Calculated properties

Crystal, Space group, Theory, Theoretical band gap [eV]
Si3 Sn1, P3m1, r²SCAN, 0.18